Task: estimate the LAK on r2SCAN geometries result for an O atom (bonded to 1 In and 3 Zn at 1.95 to 2.14 Å) in a-InZnO (In:Zn = 1:1) (defect-free, melt-quenched sample 7) (remark: such values missed their lab check; a learned potential made the glass).
Answer: ¹⁷O quadrupolar coupling constant C_Q -2.84 MHz

Task: estimate the LAK on r2SCAN geometries result for an O atom (bonded to 2 In and 2 Zn; 2.86 Å from the defect) at an O vacancy holding one H (charge +1; as H on metal; the missing O was bonded to 2 In and 2 Zn; nearest metals Zn at 1.9 Å, In at 2.0 Å, Zn at 2.3 Å, In at 2.4 Å and Zn at 3.3 Å) in a-InZnO (In:Zn = 1:2) (remark: such values missed their lab check; a learned potential made the glass; the sign means little, as η is near 1).
Answer: ¹⁷O quadrupolar coupling constant C_Q 2.08 MHz

Task: estimate the r2SCAN result for an O atom (bonded to 4 In; 2.86 Å from the defect) at an O vacancy holding one H (charge -1; as H on metal; the missing O was bonded to 2 In, 1 Ga and 1 Zn; nearest metals Zn at 2.0 Å, Ga at 2.1 Å, In at 2.3 Å, In at 2.5 Å and In at 3.2 Å) in amorphous In-Ga-Zn oxide (In:Ga:Zn = 3:1:1) (remark: such values missed their lab check; a learned potential made the glass; it may ionize in a larger cell; metals trap two of the electrons, and in HSE06 such forms are almost never as stable as charge +1).
Answer: ¹⁷O quadrupolar coupling constant C_Q 1.80 MHz and η_Q 0.21

Q: What does HSE06 on r2SCAN geometries give for an O atom (bonded to 4 In; 2.68 Å from the defect) at an O vacancy (charge +2; the missing O was bonded to 2 In, 1 Ga and 1 Zn; nearest metals In at 2.0 Å, Ga at 2.1 Å, In at 2.6 Å, Zn at 2.8 Å and Zn at 3.2 Å) in a-InGaZnO (In:Ga:Zn = 3:1:2) (remark: such values missed their lab check; a learned potential made the glass; includes a lasting rearrangement of the glass)?
A: The ¹⁷O quadrupolar coupling constant C_Q is 4.39 MHz.

Q: What does r2SCAN give for an O atom (bonded to 1 Ga and 2 Zn; to 1 Ga and 3 Zn without the defect; 2.87 Å from the defect) at an O vacancy holding two H (charge 0; as two H on metals; the missing O was bonded to 1 In, 1 Ga and 2 Zn; nearest metals In at 2.1 Å, Zn at 2.1 Å, Zn at 2.1 Å, Ga at 2.5 Å and Zn at 3.4 Å) in a-InGaZnO (In:Ga:Zn = 1:1:2) (remark: such values missed their lab check; a learned potential made the glass)?
A: The ¹⁷O quadrupolar coupling constant C_Q is 5.75 MHz and the η_Q is 0.51.

Q: What does r2SCAN give for an O atom (bonded to 1 Ga and 2 Zn; 1.94 Å from the defect) at interstitial H (charge -1; as a hydroxyl; nearest metals Zn at 2.5 Å, Zn at 2.5 Å, Zn at 2.5 Å, Zn at 2.8 Å and Ga at 3.2 Å) in a-InGaZnO (In:Ga:Zn = 1:1:4) (remark: such values missed their lab check; a learned potential made the glass; it may ionize in a larger cell; metals trap two of the electrons, and in HSE06 such forms are almost never as stable as charge +1)?
A: The ¹⁷O quadrupolar coupling constant C_Q is 3.09 MHz and the η_Q is 0.35.

Q: What does LAK on r2SCAN geometries give for an O atom (bonded to 4 In; 2.91 Å from the defect) at interstitial H (charge -1; as H on metal; nearest metals In at 1.9 Å, In at 2.7 Å, In at 2.9 Å, In at 3.1 Å and In at 3.2 Å) in amorphous-phase In₂O₃ (remark: such values missed their lab check; a learned potential made the glass; usually not the lowest form at this charge)?
A: The ¹⁷O quadrupolar coupling constant C_Q is 2.27 MHz.

Q: What does r2SCAN give for an O atom (bonded to 4 In; 2.78 Å from the defect) at an O vacancy (charge 0; the missing O was bonded to 3 In and 1 Zn; nearest metals In at 2.0 Å, In at 2.2 Å, In at 2.5 Å, Zn at 3.3 Å and In at 3.5 Å) in a-InZnO (In:Zn = 5:1) (remark: such values missed their lab check; a learned potential made the glass; it may ionize in a larger cell)?
A: The ¹⁷O quadrupolar coupling constant C_Q is -2.88 MHz and the η_Q is 0.50.

Q: What does LAK on r2SCAN geometries give for an O atom (bonded to 3 Ga at 1.87 to 1.94 Å) in a-GaZnO (Ga:Zn = 2:1) (defect-free, melt-quenched sample 7) (remark: such values missed their lab check; a learned potential made the glass)?
A: The ¹⁷O quadrupolar coupling constant C_Q is 5.52 MHz.

Task: estimate the LAK on r2SCAN geometries result for an O atom (bonded to 2 In and 2 Zn at 1.99 to 2.27 Å) (the higher in coupling of 2 such) in a-InGaZnO (In:Ga:Zn = 5:1:3) (defect-free, melt-quenched sample 5) (remark: such values missed their lab check; a learned potential made the glass).
Answer: ¹⁷O quadrupolar coupling constant C_Q 1.75 MHz

Q: What does r2SCAN with semicore states give for an O atom (bonded to 4 In at 2.09 to 2.41 Å) in amorphous In-Ga oxide (In:Ga = 3:1) (defect-free, quenched sample 8) (remark: such values missed their lab check; a learned potential made the glass; the sign means little, as η is near 1)?
A: The ¹⁷O quadrupolar coupling constant C_Q is 3.01 MHz.

Q: What does LAK on r2SCAN geometries give for an O atom (bonded to 1 In and 2 Ga at 1.84 to 2.09 Å) in a-InGaO (In:Ga = 1:5) (defect-free, melt-quenched sample 6) (remark: such values missed their lab check; a learned potential made the glass)?
A: The ¹⁷O quadrupolar coupling constant C_Q is 5.44 MHz.

Q: What does r2SCAN give for an O atom (bonded to 4 In; 3.44 Å from the defect) at an O vacancy (charge 0; the missing O was bonded to 3 In and 2 Zn; nearest metals In at 1.5 Å, In at 2.3 Å, In at 2.4 Å, Zn at 2.4 Å and Zn at 2.5 Å) in a-InGaZnO (In:Ga:Zn = 4:1:1) (remark: such values missed their lab check; a learned potential made the glass)?
A: The ¹⁷O quadrupolar coupling constant C_Q is 2.39 MHz and the η_Q is 0.83.

Task: estimate the r2SCAN with semicore states result for an O atom (bonded to 3 In and 2 Zn at 2.09 to 2.38 Å) in a-InGaZnO (In:Ga:Zn = 2:1:3) (defect-free, melt-quenched sample 6) (remark: such values missed their lab check; a learned potential made the glass).
Answer: ¹⁷O quadrupolar coupling constant C_Q -2.39 MHz

Q: What does r2SCAN give for an O atom (bonded to 1 Ga and 3 Zn; 2.70 Å from the defect) at an O vacancy holding one H (charge +1; as H on metal; the missing O was bonded to 2 Ga and 1 Zn; nearest metals Ga at 2.1 Å, Zn at 2.3 Å, Ga at 2.4 Å, Ga at 3.0 Å and Zn at 3.2 Å) in a-GaZnO (Ga:Zn = 1:2) (remark: such values missed their lab check; a learned potential made the glass; includes a lasting rearrangement of the glass; the sign means little, as η is near 1)?
A: The ¹⁷O quadrupolar coupling constant C_Q is -1.50 MHz and the η_Q is 0.99.

Task: estimate the LAK on r2SCAN geometries result for an O atom (bonded to 1 In and 2 Ga; 2.83 Å from the defect) at an O vacancy (charge 0; the missing O was bonded to 3 Ga; nearest metals Ga at 1.4 Å, Ga at 1.7 Å, Ga at 2.4 Å, Ga at 3.5 Å and In at 3.6 Å) in a-InGaZnO (In:Ga:Zn = 1:4:1) (remark: such values missed their lab check; a learned potential made the glass).
Answer: ¹⁷O quadrupolar coupling constant C_Q 4.16 MHz

Task: estimate the r2SCAN with semicore states result for an O atom (bonded to 2 In and 2 Zn at 2.04 to 2.11 Å) in a-InZnO (In:Zn = 2:1) (defect-free, melt-quenched sample 4) (remark: such values missed their lab check; a learned potential made the glass).
Answer: ¹⁷O quadrupolar coupling constant C_Q 2.04 MHz

Q: What does HSE06 on r2SCAN geometries give for an O atom (bonded to 4 Ga; 2.84 Å from the defect) at an O vacancy holding one H (charge +1; as H on metal; the missing O was bonded to 1 In and 2 Ga; nearest metals Ga at 1.9 Å, Ga at 1.9 Å, In at 2.4 Å, In at 3.4 Å and Ga at 3.5 Å) in a-InGaO (In:Ga = 1:1) (remark: such values missed their lab check; a learned potential made the glass)?
A: The ¹⁷O quadrupolar coupling constant C_Q is 4.05 MHz.

Q: What does HSE06 on r2SCAN geometries give for an O atom (bonded to 2 In and 1 Ga; 2.96 Å from the defect) at an O vacancy with one H 3.5 Å away (charge -1; as H on metal; the missing O was bonded to 3 In and 1 Zn; the metals nearest to the vacant site are Zn at 1.5 Å, Zn at 1.7 Å, Zn at 1.8 Å, Zn at 2.4 Å and Zn at 3.2 Å) in amorphous-phase InGaZnO₄ (remark: such values missed their lab check; a learned potential made the glass; metals trap two of the electrons, and in HSE06 such forms are almost never as stable as charge +1; includes a lasting rearrangement of the glass)?
A: The ¹⁷O quadrupolar coupling constant C_Q is 3.43 MHz.

Task: estimate the r2SCAN with semicore states result for an O atom (bonded to 1 In and 2 Ga at 1.85 to 2.13 Å) in a-InGaZnO (In:Ga:Zn = 1:2:1) (defect-free, melt-quenched sample 7) (remark: such values missed their lab check; a learned potential made the glass).
Answer: ¹⁷O quadrupolar coupling constant C_Q 4.48 MHz

Q: What does r2SCAN give for an O atom (bonded to 3 Ga; 2.76 Å from the defect) at an O vacancy (charge +2; the missing O was bonded to 2 Ga and 1 Zn; nearest metals Ga at 2.0 Å, Zn at 2.2 Å, Ga at 2.2 Å, Ga at 2.9 Å and Ga at 2.9 Å) in amorphous In-Ga-Zn oxide (In:Ga:Zn = 1:3:2) (remark: such values missed their lab check; a learned potential made the glass)?
A: The ¹⁷O quadrupolar coupling constant C_Q is 6.01 MHz and the η_Q is 0.18.

Task: estimate the r2SCAN result for an O atom (bonded to 3 Ga and 1 Zn; to 2 Ga and 1 Zn without the defect; 2.72 Å from the defect) at interstitial H (charge -1; as a hydroxyl; nearest metals Ga at 2.4 Å, Ga at 2.5 Å, Ga at 2.5 Å, Ga at 2.6 Å and Zn at 2.6 Å) in amorphous Ga-Zn oxide (Ga:Zn = 5:1) (remark: such values missed their lab check; a learned potential made the glass; metals trap two of the electrons; includes a lasting rearrangement of the glass; the sign means little, as η is near 1).
Answer: ¹⁷O quadrupolar coupling constant C_Q 2.79 MHz and η_Q 0.99

Q: What does r2SCAN give for an O atom (bonded to 4 In; to 3 In and 1 Ga without the defect; 3.23 Å from the defect) at interstitial H (charge -1; as a hydroxyl; nearest metals In at 2.4 Å, Ga at 2.4 Å, In at 2.6 Å, In at 2.6 Å and In at 3.1 Å) in a-InGaO (In:Ga = 2:1) (remark: such values missed their lab check; a learned potential made the glass; metals trap two of the electrons, and in HSE06 such forms are almost never as stable as charge +1; includes a lasting rearrangement of the glass; the sign means little, as η is near 1)?
A: The ¹⁷O quadrupolar coupling constant C_Q is -2.74 MHz and the η_Q is 0.97.

Task: estimate the LAK on r2SCAN geometries result for an O atom (bonded to 2 Ga and 1 Zn at 1.82 to 1.99 Å) in a-GaZnO (Ga:Zn = 1:1) (defect-free, melt-quenched sample 8) (remark: such values missed their lab check; a learned potential made the glass; the sign means little, as η is near 1).
Answer: ¹⁷O quadrupolar coupling constant C_Q -3.44 MHz

Q: What does LAK on r2SCAN geometries give for an O atom (bonded to 3 Ga at 1.89 to 1.92 Å) (the lower in coupling of 2 such) in amorphous-phase Ga₂O₃ (defect-free, melt-quenched sample 8) (remark: such values missed their lab check; a learned potential made the glass)?
A: The ¹⁷O quadrupolar coupling constant C_Q is 5.35 MHz.

Q: What does HSE06 on r2SCAN geometries give for an O atom (bonded to 1 In and 3 Zn; 2.73 Å from the defect) at an O vacancy with one H 4.2 Å away (charge -1; as H on metal; the missing O was bonded to 1 Ga and 3 Zn; the metals nearest to the vacant site are Zn at 1.4 Å, Zn at 1.4 Å, Zn at 1.6 Å, Zn at 3.4 Å and Zn at 3.4 Å) in a-InGaZnO (In:Ga:Zn = 1:3:6) (remark: such values missed their lab check; a learned potential made the glass; metals trap two of the electrons, and in HSE06 such forms are almost never as stable as charge +1)?
A: The ¹⁷O quadrupolar coupling constant C_Q is 2.41 MHz.

Task: estimate the r2SCAN result for an O atom (bonded to 2 In and 1 Zn; 3.16 Å from the defect) at interstitial H (charge -1; as H on metal; nearest metals In at 1.7 Å, Zn at 2.2 Å, Ga at 3.0 Å, In at 3.1 Å and In at 3.5 Å) in amorphous In-Ga-Zn oxide (In:Ga:Zn = 10:1:1) (remark: such values missed their lab check; a learned potential made the glass; usually not the lowest form at this charge; includes a lasting rearrangement of the glass).
Answer: ¹⁷O quadrupolar coupling constant C_Q 4.69 MHz and η_Q 0.49

Q: What does HSE06 on r2SCAN geometries give for an O atom (bonded to 2 In and 1 Ga; 2.74 Å from the defect) at an O vacancy holding two H (charge 0; as two H on metals; the missing O was bonded to 3 In and 1 Zn; nearest metals In at 2.0 Å, Zn at 2.1 Å, In at 2.2 Å, In at 2.3 Å and Zn at 3.6 Å) in a-InGaZnO (In:Ga:Zn = 2:1:2) (remark: such values missed their lab check; a learned potential made the glass)?
A: The ¹⁷O quadrupolar coupling constant C_Q is 3.66 MHz.

Task: estimate the LAK on r2SCAN geometries result for an O atom (of a hydroxyl; neighbours Zn at 2.04 Å (which has 4 O), In at 2.19 Å (5 O), In at 2.48 Å (6 O); H at 0.981 Å; 0.98 Å from the defect) at interstitial H (charge -1; as a hydroxyl; nearest metals Zn at 2.6 Å, In at 2.7 Å, In at 3.0 Å, In at 3.1 Å and In at 3.1 Å) in a-InGaZnO (In:Ga:Zn = 2:1:1) (remark: such values missed their lab check; a learned potential made the glass; metals trap two of the electrons, and in HSE06 such forms are almost never as stable as charge +1; includes a lasting rearrangement of the glass).
Answer: ¹⁷O quadrupolar coupling constant C_Q -5.59 MHz and η_Q 0.30

Task: estimate the r2SCAN result for an O atom (bonded to 4 Zn; 3.08 Å from the defect) at interstitial H (charge -1; as H on metal; nearest metals Zn at 1.7 Å, Zn at 1.8 Å, Zn at 2.9 Å, Zn at 3.0 Å and Ga at 3.1 Å) in a-GaZnO (Ga:Zn = 1:5) (remark: such values missed their lab check; a learned potential made the glass; usually not the lowest form at this charge).
Answer: ¹⁷O quadrupolar coupling constant C_Q 2.54 MHz and η_Q 0.70

Task: estimate the LAK on r2SCAN geometries result for an O atom (bonded to 1 In, 1 Ga and 2 Zn; 3.72 Å from the defect) at an O vacancy with one H 2.7 Å away (charge -1; as H on metal; the missing O was bonded to 2 In and 2 Zn; the metals nearest to the vacant site are In at 1.7 Å, Zn at 1.9 Å, In at 2.0 Å, Zn at 2.7 Å and Ga at 3.6 Å) in a-InGaZnO (In:Ga:Zn = 5:1:6) (remark: such values missed their lab check; a learned potential made the glass; it may ionize in a larger cell; metals trap two of the electrons, and in HSE06 such forms are almost never as stable as charge +1).
Answer: ¹⁷O quadrupolar coupling constant C_Q -2.95 MHz

Q: What does r2SCAN with semicore states give for an O atom (bonded to 1 In and 2 Ga at 1.94 to 2.19 Å) in a-InGaO (In:Ga = 1:2) (defect-free, melt-quenched sample 3) (remark: such values missed their lab check; a learned potential made the glass)?
A: The ¹⁷O quadrupolar coupling constant C_Q is 2.99 MHz.